Computed values

At the r²SCAN level, cubic Mn4MoNb (F-43m, No. 216) (remark: metallic, and in good metals electrons carry most of the heat) shows a bulk over shear modulus of 1.42, a longitudinal sound speed of 5.34 km/s, a transverse sound speed of 3.22 km/s, a mean sound speed of 3.56 km/s, a Debye temperature of 438 K and a minimum lattice thermal conductivity of 1.1 W/(m K).
At the r²SCAN level, rhombohedral Fe8WSc3 (R3m, No. 160) (remark: metallic, and in good metals electrons carry most of the heat) shows a bulk over shear modulus of 1.61, a longitudinal sound speed of 5.76 km/s, a transverse sound speed of 3.35 km/s, a mean sound speed of 3.72 km/s, a Debye temperature of 459 K and a minimum lattice thermal conductivity of 1.2 W/(m K).